- Ge3Si7 (space group Imm2): sX-LDA calculated minimum direct band gap 0.648 eV